Simulation summary

formula & space group & system & functional & remark & result \\
\hline
the reaction SiHCl3* → SiHCl2* + Cl* on Ru/Si-terminated CsCl-type RuSi(110) precovered with 6.2 CO per nm² & - & 0.97 nm² cell & rev-vdW-DF2 & this method missed its lab check on clean surfaces' barriers; DFT didn't follow the whole path; the clean surface's value is doubtful & transition-state energy relative to that on the clean surface, both referenced to the gas phase 0.53 eV \\
amorphous In-Ga mixed oxide with a molar In-to-Ga ratio of 2:1 & - & Ga atom (neighbours O at 1.86, 1.90, 1.94, 2.07 and 2.08 Å; nearest metal Ga at 3.15 Å), melt-quench model no. 4, without defects & LAK ΔSCF on r²SCAN geometries & not checked against measurements; a learned potential made the glass & Ga 2p core-level shift (CLS) from the mean Ga binding energy in the pristine film 0.42 eV \\
F in-diffusion at Co/Si-terminated CoSi(100) & - & 5.1 at./nm² of adsorbed F (4 per simulation cell), weakest-bound atom migrating from the shallower (≤ 2.15 Å) to the deeper (2.15–4.3 Å) subsurface region, most stable site in each, others as surface spectators & RPBE on rescaled rev-vdW-DF2 geometries & not checked against measurements; the saddle leads to a state with a displaced host atom; not the effective barrier, as the route passes a lower minimum that would trap the atom & energy of the saddle point relative to the starting site, without zero-point energy 1.31 eV \\
3C-SiC & F-43m & As on C's site, charge +1 & r²SCAN + T-matrix & not checked against measurements; the defect's scattering is probably a little low; a charged defect's resonance can depend on the cell's size & first (lowest) phonon-scattering resonance frequency, from phase shifts, whether sharp or broad 5.6 THz \\